DFT results

With MACE-MPA-0 (machine-learned potential), we obtain for AlTaC₂ in P4/mmm a lowest zone-centre optic mode frequency (negative when imaginary) of 54.75 cm^-1.

With GGA-PBEsol, we obtain for TiSi₂O₆ in C2 ((100) biaxial strain, ε∥ = +2%, ε⊥ = 0) a lowest zone-centre optic mode frequency (negative when imaginary) of 65.93 cm^-1, an ε∞ (isotropic average) of 2.824 and an orientationally averaged refractive index in the long-wavelength limit of 1.681.

With GGA-PBEsol, we obtain for ZnHF in F4̄3m a lowest zone-centre optic mode frequency (negative when imaginary) of 175.9 cm^-1, an ε∞ (isotropic average) of 5.486, an orientationally averaged refractive index in the long-wavelength limit of 2.342 and a refractive index difference ne − no of 0.000.

Calculations on RuAl₂ in I4/mmm with SCAN yield a lowest zone-centre optic mode frequency (negative when imaginary) of 255.8 cm^-1.

Calculations on Sr₂RuZrO₆ in I4/m with MACE-MPA-0 (machine-learned potential) yield a lowest zone-centre optic mode frequency (negative when imaginary) of -44.42 cm^-1.

Calculations on Fe₂CoPd in P4/mmm (ε_biax = -3% in the (001) plane) with GGA-PBE yield a lowest zone-centre optic mode frequency (negative when imaginary) of 110.1 cm^-1.

With SevenNet-0 (machine-learned potential), we obtain for NaLiHg in P-6m2 (on the lattice of NaAuHg) a lowest zone-centre optic mode frequency (negative when imaginary) of -54.08 cm^-1.

Calculations on WSnS₂Te₂ in Imm2 with SevenNet-l3i5 (machine-learned potential) (remark: doubtful: it relaxed to a cell whose proportions differ from the given one's by over 8%) yield a lowest zone-centre optic mode frequency (negative when imaginary) of 32.86 cm^-1.

Calculations on Al₃BN₄ in Cmc2₁ with r2SCAN meta-GGA yield a lowest zone-centre optic mode frequency (negative when imaginary) of 239.5 cm^-1, an ε∞ (isotropic average) of 4.428 and an orientationally averaged refractive index in the long-wavelength limit of 2.104.

With GGA-PBE, we obtain for K₂Ag₂SeTe in P4mm a lowest zone-centre optic mode frequency (negative when imaginary) of 11.17 cm^-1.

With bond-order (force field), we obtain for cubic zinc telluride (ε_biax = +3% in the (001) plane) a lowest zone-centre optic mode frequency (negative when imaginary) of 230.6 cm^-1.

With GGA-PBE, we obtain for LaGa₂ in P6/mmm a lowest zone-centre optic mode frequency (negative when imaginary) of 34.06 cm^-1.

With r2SCAN+rVV10, we obtain for alpha-CoI2 in P-3m1 (remark: not the ground state) a lowest zone-centre optic mode frequency (negative when imaginary) of 73.05 cm^-1.

Calculations on MgZn3S2Se2 in P3m1 (-2.25% uniaxial strain along [0001]) with r2SCAN meta-GGA yield a lowest zone-centre optic mode frequency (negative when imaginary) of 45.14 cm^-1.

Calculations on HgCdSeTe in R3m (in the unit cell of HgZnSeTe) with MACE-MPA-0 (machine-learned potential) yield a lowest zone-centre optic mode frequency (negative when imaginary) of 17.12 cm^-1.

With PET-OMAD-S (machine-learned potential), we obtain for Ti3WSi8 in Amm2 a lowest zone-centre optic mode frequency (negative when imaginary) of 117.1 cm^-1.

Calculations on NbMnCoAl in F4̄3m with SevenNet-0 (machine-learned potential) yield a lowest zone-centre optic mode frequency (negative when imaginary) of 152.3 cm^-1.

With MACE-MPA-0 (machine-learned potential), we obtain for CdIn2SnO6 in P-6m2 a lowest zone-centre optic mode frequency (negative when imaginary) of -151.3 cm^-1.

With PET-OMat-S (machine-learned potential), we obtain for Nb₃V₂N₅ in I4/mmm a lowest zone-centre optic mode frequency (negative when imaginary) of -85.76 cm^-1.

Calculations on Cu2O in Pn-3m (+2.25% shear strain between [001] and [110]) with rigid-ion Morse (force field) yield a lowest zone-centre optic mode frequency (negative when imaginary) of -36.56 cm^-1.

Calculations on RbCaBr3 in Pm-3m with PBE+D3(BJ) yield a lowest zone-centre optic mode frequency (negative when imaginary) of 18.91 cm^-1.

Calculations on V₃PdZn₈ in P4/mmm with MACE-MPA-0 (machine-learned potential) (remark: not the ground state) yield a lowest zone-centre optic mode frequency (negative when imaginary) of 81.29 cm^-1.

Calculations on RuPtIr₄Si₆ in I4̄2m with PET-OMat-S (machine-learned potential) (remark: doubtful: it relaxed to a cell whose proportions differ from the given one's by over 8%) yield a lowest zone-centre optic mode frequency (negative when imaginary) of -33.38 cm^-1.

With r2SCAN meta-GGA, we obtain for InLiO in P4/mmm (ε_biax = +1% in the (001) plane) a lowest zone-centre optic mode frequency (negative when imaginary) of 81.94 cm^-1.

Calculations on zinc tungstate in P2/c (+1.5% uniaxial deformation along [100], cell otherwise fixed) with GGA-PBEsol yield a lowest zone-centre optic mode frequency (negative when imaginary) of 87.26 cm^-1, an ε∞ (isotropic average) of 5.413 and an orientationally averaged refractive index in the long-wavelength limit of 2.327. As measured, unstrained ZnWO4 (P2/c) has a refractive index of 2.19 (single crystal, at 633 nm).

Calculations on TiCo₂ in Fd3̄m (in the unit cell of ZrCo₂) with EAM (force field) yield a lowest zone-centre optic mode frequency (negative when imaginary) of 60.87 cm^-1.

With PET-OMat-S (machine-learned potential), we obtain for YSc₇N₈ in P2/m a lowest zone-centre optic mode frequency (negative when imaginary) of 133.2 cm^-1.

Calculations on SrZrO2S in P4/mmm with GGA-PBEsol yield a lowest zone-centre optic mode frequency (negative when imaginary) of -170.0 cm^-1, an ε∞ (isotropic average) of 5.785, an orientationally averaged refractive index in the long-wavelength limit of 2.405 and a refractive index difference ne − no of 0.042.

Calculations on TiPdSi₂ in Pmmm with GGA-PBEsol yield a lowest zone-centre optic mode frequency (negative when imaginary) of 91.35 cm^-1.

With GGA-PBE, we obtain for Cd2Zn2Se3Te in Pmm2 (+3.6% shear strain between [001] and [010]) a lowest zone-centre optic mode frequency (negative when imaginary) of 38.32 cm^-1.

Calculations on Ba₂TiRuO₆ in Fm3̄m with MACE-MPA-0 (machine-learned potential) yield a lowest zone-centre optic mode frequency (negative when imaginary) of 124.5 cm^-1.

Calculations on a sheet of BiI3 with GGA-PBE yield a lowest zone-centre optic mode frequency (negative when imaginary) of 25.81 cm^-1.